Simulation summary

HSE06 gives ordered Hf1.5Ti0.5N (Amm2) (+1% biaxial strain parallel to (001)) a density of states within about 0.2 eV of the Fermi level of 0.315 states/eV per atom.
MACE-MPA-0 (machine-learned potential) predicts that Mn2Fe3Ni5 (P4/mmm) has an elastic constant C44 of 119.2 GPa, a Poisson's ratio (Hill average) of 0.260, a longitudinal speed of sound in a polycrystal of 5.402 km/s, a transverse speed of sound in a polycrystal of 3.076 km/s and an elastic Debye temperature of 450.4 K.
HSE06 gives La2YIn3S6 (lanthanum yttrium indium sulfide) (C2/m) (+0.75% biaxial strain parallel to (010)) a calculated band gap of 2.0 eV.
HSE06+D3(BJ) gives Hf4Pt4BiSb3 (hafnium platinum bismuth antimonide) (Fmm2) a volume of 22 Å³ per atom.
PET-OMat-S (machine-learned potential) predicts that CsSrH3 (Pm-3m) has a volume of 23 Å³ per atom.
r2SCAN gives Mg3InN3 (magnesium indium nitride) (P63/mmc) (remark: doubtful: the gap is so narrow that the bands may be inverted) a hole mass (harmonic mean over directions) of 0.723 m_e.
vdW-DF-C09 predicts that Cr2S2ClI (Pmm2) has a net moment of 1.0 μB per atom.
r2SCAN gives Pb2Cd2SnSe5 (lead cadmium tin selenide) (R-3m) (ordered, space group R-3m, 25% unlike pairs) a mean electron mass of 0.19 electron masses.